| formula | system | functional | remark | intrinsic-atomic-orbital (IAO) charge of Hf (ground state) [e] |
|---|---|---|---|---|
| orthorhombic Hf0.5Zr0.5O2(100) on amorphous SiO2 | Hf atom (bonded to 6 O at 2.00 to 2.19 Å; 2.4 Å from the defect's centre; 3.4 Å into the orthorhombic Hf0.5Zr0.5O2 from the interface) at an O vacancy (charge +2; 4.5 Å into the orthorhombic Hf0.5Zr0.5O2 from the interface) in a stack | DFT-HSE06 | one small model of the interface; the alloy is an ordered stand-in | 1.50 |